Simulation summary

NiGe2O5 (Cm, #8) by r2SCAN+U → formation energy per atom -1.72 eV per atom
Mo2O5 (dimolybdenum pentoxide) (P-1, #2) by a test of r2SCAN+U's magnetic order (no splitting calculated) (remark: not an altermagnet) → average altermagnetic spin splitting (HSE06) 0.000 eV